DFT results

crystal, system, functional, remark, ⁶⁷Zn C_Q [MHz]
a-In-Zn-O (cation ratio In:Zn = 1:5), "Zn atom (bonded to 4 O; 1.98 Å from the defect) at an O vacancy (charge 0; the missing O was bonded to 2 In and 2 Zn; nearest metals In at 1.5 Å, Zn at 2.0 Å, In at 2.5 Å, Zn at 2.5 Å and Zn at 3.3 Å)", HSE06 on r²SCAN geometries, such values missed their lab check; a learned potential made the glass; includes a lasting rearrangement of the glass, 16.9
a-In-Zn-O (cation ratio In:Zn = 1:2), "Zn atom (bonded to 4 O; 2.95 Å from the defect) at interstitial H (charge -1; as H on metal; nearest metals Zn at 1.8 Å, In at 2.0 Å, In at 2.1 Å, Zn at 2.9 Å and Zn at 2.9 Å)", HSE06 on r²SCAN geometries, "such values missed their lab check; a learned potential made the glass; usually not the lowest form at this charge; includes a lasting rearrangement of the glass; the sign means little, as η is near 1", -26.6